Computed values

HSE06-D3(BJ)//r²SCAN+rVV10 gives the etch step (*Ge)GeF3 + HCl(g) → *GeH + GeClF3(g) (HCl breaking the last Ge-Ge back bond; once the site has reacted with 2 HF) on Ge(100)-(2×1):H with one H per dimer atom (1.28 nm² cell) (remark: its k-points omit Γ, so the gap may be too wide; may include the relief of strain in an etched pit; other bonds change too) a calculated post-step slab gap (thin slab, incl. surface states, free of gaseous products) of 1.72 eV, an E_HOMO − E_vac of the slab (after the step, any gaseous product desorbed) of -4.98 eV and a lowest unoccupied energy level of the slab relative to vacuum after the reaction step and removal of any gaseous product of -3.26 eV. r²SCAN+rVV10 gives the etch step (*Si)SiF3 + HF(g) → *SiH + SiF4(g) (HF breaking the last Si-Si back bond; once the site has reacted with 2 HF) on Si(110), with one H on each top Si atom (1.25 nm² cell) (remark: its k-points omit Γ, so the gap may be too wide) a calculated E_gap (thin slab, incl. surface states, before reaction) of 2.06 eV and a calculated thin-slab bandgap (transition state, surface states included) of 1.94 eV. HSE06-D3(BJ)//r²SCAN+rVV10 gives the etch step (*O)2SiF2 + HF(g) + NH3(g) → (*O)SiF3 + *OH + NH3(g) (HF breaking the Si-O back bond, with NH3 as the proton's relay) on α-quartz SiO2(0001) with 9.7 F per nm² (1.44 nm² cell) (remark: one edge is a state of the slab's back) a calculated E_gap (thin slab, incl. surface states, before reaction) of 7.75 eV, a vacuum-aligned HOMO level of the starting slab of -10.34 eV, a lowest unoccupied orbital energy of the initial slab on the absolute vacuum scale of -2.59 eV, a calculated post-step slab gap (thin slab, incl. surface states, free of gaseous products) of 7.73 eV, an E_HOMO − E_vac of the slab (after the step, any gaseous product desorbed) of -10.38 eV and a lowest unoccupied energy level of the slab relative to vacuum after the reaction step and removal of any gaseous product of -2.64 eV. HSE06-D3(BJ)//r²SCAN+rVV10 gives the etch step (*N)2HfF2 + HF(g) → (*N)HfF3 + *NH (HF breaking the Hf-N back bond; once the site has reacted with 1 HF; Hf in place of the reacting Si atom; the site also has a dative bond to *NH; the site also has a dative bond to *NH2) on β-Si3N4(0001) with 6.0 NH2 and 6.0 NH per nm² (1.50 nm² cell) a calculated E_gap (thin slab, incl. surface states, before reaction) of 4.52 eV, a vacuum-aligned HOMO level of the starting slab of -5.33 eV and a lowest unoccupied orbital energy of the initial slab on the absolute vacuum scale of -0.81 eV.